Calculated properties

Task: estimate the PBEsol result for SnWO5 (Pm, #6) (under biaxial strain of -0.5% in the (001) plane).
Answer: longest center-to-vertex distance in the O coordination polyhedron 2.171 Å and lattice strain Δd/d_0 of the (001) planes 0.147 %

Q: What does PBE give for W2CO (Cc, #9) (pressurized to 4 GPa)?
A: The longest center-to-vertex distance in the O coordination polyhedron is 2.385 Å and the ΔV/V_0 is -1.483 %.

Task: estimate the PBE result for monoclinic HfO2 (P21/c) (-3% biaxial strain in the (010) plane).
Answer: longest center-to-vertex distance in the O coordination polyhedron 2.239 Å and lattice strain Δd/d_0 of the (010) planes 2.264 %

Task: estimate the PBE result for ZrSi2O6 (C222) (-2% uniaxial strain along [100]).
Answer: longest center-to-vertex distance in the O coordination polyhedron 1.632 Å and strain averaged over the two transverse directions 0.690 %